First-principles data

## gaseous AlH2(AsH3), name: (arsine)dihydridoaluminium
binary-encounter-Bethe (BEB) theory on Hartree-Fock orbitals with an ωB97M-V threshold results
remark: not checked against measurements
electron collisional ionisation rate coefficient in a Maxwellian plasma with kT_e = 2 eV: 1.3e-15 m³/s
electron collisional ionisation rate coefficient in a Maxwellian plasma with kT_e = 3 eV: 6.1e-15 m³/s
electron collisional ionisation rate coefficient in a Maxwellian plasma with kT_e = 5 eV: 2.5e-14 m³/s
electron collisional ionisation rate coefficient in a Maxwellian plasma with kT_e = 10 eV: 9.6e-14 m³/s

## Ru(0001) with one hcp-bound O atom per four top-layer Ru atoms (2×2 periodicity), surface Ru atom (bonded to O and 9 Ru; 1.1 Å below the surface's top heavy atom; one of 12 alike)
PBEsol ΔSCF on r2SCAN+rVV10 geometries results
EB(Ru 3d5/2) (EF = 0, calibrated to one experimental line): 280.07 eV
Ru 3d5/2 core-level shift with respect to the substrate line: 0.08 eV

## gas-phase reaction SiF4(NMe3) → SiF4 + NMe3
r2SCAN-D4//PBE0-D3(BJ) results
remark: not checked against measurements
bond dissociation enthalpy at 298 K: 52.6 kJ mol⁻¹

## single Cl-for-O substitution in a low-density model of amorphous InGaZnO4 at 5.24 g/cm³, at an O site originally bonded to Ga at 1.82 Å, Ga at 1.89 Å, Zn at 2.03 Å
HISS results
remark: a learned potential made the glass; not checked against measurements; one site in one model
trap depth Ec − Et (+/−): -0.10 eV